DFT results

ordered Sn$_{1.5}$Ge$_{2.5}$C (Imm2), +3% biaxial strain in the (001) plane, other dimensions held by GGA-PBE → strain energy 17.28 meV/atom, average in-plane stress (tensile positive) 4.021 GPa
ordered In$_{0.5}$Ga$_{0.5}$S$_{0.5}$Te$_{0.5}$ (Pmn2$_{1}$), +3% uniaxial strain along [100] by RPBE → electron effective mass 0.24 m_e
vacancy-ordered double perovskite Cs2SnCl6 (Fm-3m), +1.5% biaxial strain in the (001) plane, other dimensions held by PET-MAD-S 1.6 (machine-learned potential) → strain energy 1.038 meV/atom, average in-plane stress (tensile positive) 0.343 GPa
L12 InPt$_{3}$ (Pm$\bar{3}$m), +1.6% biaxial strain in the (111) plane by revPBE (remark: doubtful: it includes the strain energy of another functional's geometry) → strain energy -11.37 meV/atom
2H-AgGaO2 (P63/mmc), -1.2% biaxial strain in the (0001) plane by GGA-PBE → lowest ω$_{opt}$(Γ) (< 0 if imaginary) 40.33 cm-1
CoPt2Ni3Si6 (P4mm) by GGA-PBEsol → density of states N(E) averaged over approximately E$_{F}$ ± 0.4 eV 0.297 states/eV per atom, G$_{Hill}$ 72.04 GPa, Young's modulus E in the Hill approximation 192.7 GPa, c$_{11}$ 220.4 GPa, c$_{12}$ 196.0 GPa, c$_{13}$ 138.6 GPa
ordered Hf$_{0.5}$Zr$_{0.5}$S$_{2}$ (Cmmm) by r²SCAN → theoretical energy gap 0.61 eV
Al2SbP (R3m), Pm order with 50% unlike pairs by PBEsol+D3(BJ) (remark: doubtful: it includes the strain energy of another functional's geometry) → E − E(R3m ordering) 0.011 meV/atom
InI, sheet by GGA-PBE → cell length a 4.941 Å, average nearest-neighbor distance ⟨d$_{NN}$⟩ 3.240 Å, thickness t measured between outermost atomic centres 3.443 Å, min. In–1NN distance 3.240 Å, maximum first-shell In–neighbour separation r$_{max}$ 3.499 Å
K$_{2}$MoO$_{6}$Ti (P4/mmm), at 15 GPa by r²SCAN → atomic volume 11.2 A^3/atom
ordered HgS$_{0.2}$Te$_{0.8}$ (R3m) by Stillinger-Weber (force field) → bulk modulus K 46 GPa
Ba2ZrSnO6 (P4/mmm) by rigid-ion Morse (force field) → lowest ω$_{opt}$(Γ) (< 0 if imaginary) 96.57 cm-1
K$_{3}$NbO$_{8}$ (I$\bar{4}$2m) by GLLB-SC (remark: doubtful) → harmonic average of the effective mass of holes over crystal directions 5.753 m_e
As$_{2}$Ni$_{4}$Ti (P4$_{2}$/mnm), -1.5% uniaxial strain along [110] by MACE-MPA-0 (machine-learned potential) → strain energy 1.465 meV/atom, stress along the uniaxial loading direction (positive for tension) -2.444 GPa
SbScSe$_{2}$Te (R3m), +1.5% uniaxial strain along [1-100] by MACE-MPA-0+D3(BJ) (machine-learned potential) → strain energy 0.910 meV/atom, stress along the uniaxial loading direction (positive for tension) 0.745 GPa
SnCdSSe (Pm), +3% biaxial strain in the (001) plane, other dimensions held by rev-vdW-DF2 → density of states N(E) averaged over approximately E$_{F}$ ± 0.2 eV 0.042 states/eV per atom, strain energy 6.332 meV/atom, average in-plane stress (tensile positive) 1.283 GPa
ordered Si$_{0.125}$Ge$_{0.875}$ (Cm), at 2 GPa by Tersoff (force field) → atomic volume 21.7 A^3/atom
KGaSe2 (I-42d) by GGA-PBEsol → c$_{44}$ 13.46 GPa
Sn3As4 (P-43m) by GGA-PBEsol → theoretical direct band gap 0.662 eV
Zn (R$\bar{3}$m) by PBEsol+D3(BJ) (remark: doubtful) → average Fermi velocity 13.00 10⁵ m/s
cubic perovskite BaO$_{3}$Zr, at 8 GPa, started as R3m by PET-OMat-S (machine-learned potential) → enthalpy with the Pm$\bar{3}$m phase taken as zero -0.68 meV/atom
ordered Sn$_{0.75}$Si$_{0.25}$C (P$\bar{4}$3m), +2.4% biaxial strain in the (001) plane by HSE → theoretical direct band gap 2.217 eV
Sb2SSeTe (R3m) by MACE-MPA-0+D3(BJ) (machine-learned potential) → bulk modulus K 44 GPa
CdI2-type PtSe$_{2}$, +2.4% biaxial strain in the (0001) plane, other dimensions held by PBE+D3(BJ) → lowest ω$_{opt}$(Γ) (< 0 if imaginary) 151.9 cm-1